Simulation summary

zinc-blende BN, V$_{\mathrm{B}}$-C$_{\mathrm{N}}$ pair, charge -1, spin 1/2, about Cs symmetry, nucleus: B with 4 N at 1.52 to 1.59 Å, 1.52 Å from the atom with the most spin, mean of 2 alike, the lower in isotropic coupling's size of 2 such / DFT-HSE06 / C$_{Q}$(¹¹B) -0.52 MHz / EFG asymmetry (V$_{xx}$ − V$_{yy}$)/V$_{zz}$ 0.80 / Voronoi atomic spin population ρ 0.000 electrons / atomic s spin population ρ$_{s}$ (PAW sphere) -0.003 electrons / integrated p spin density inside the atomic PAW sphere -0.005 electrons